Simulation summary

HSE06-D3(BJ)//r2SCAN+rVV10 gives the etch step (*Si)GeF3 + HCl(g) → *SiH + GeClF3(g) (HCl breaking the last Ge-Si back bond) on (111) surface of silicon with every outermost atom terminated by a single hydrogen atom (1.15 nm² slab model) (remark: not checked against measurements) an adsorption energy of the pre-reaction complex (negative if exothermic) of -0.28 eV, a ΔE (separated reactants → separated products) of 0.34 eV, a reaction energy ΔEr (free reactants to adsorbed products, desorption excluded) of 0.05 eV and a desorption energy E_des of the volatile product of 0.29 eV.

r2SCAN+rVV10 gives the etch step (*O)SiF3 + H(g) → *OH + SiF3(g) (H• breaking the last Si-O back bond, from the O side; once the site has reacted with 2 HF) on α-cristobalite SiO2(101) slab terminated with F at an areal density of 4.9 nm⁻² (1.63 nm² slab model) (remark: not checked against measurements) an adsorption energy of the pre-reaction complex (negative if exothermic) of -0.06 eV, a ΔE (separated reactants → separated products) of 1.00 eV, a ΔE on going from isolated reactants to isolated products at the preferred site among those tested of 0.84 eV and a reaction energy ΔEr (free reactants to adsorbed products, desorption excluded) of 0.45 eV.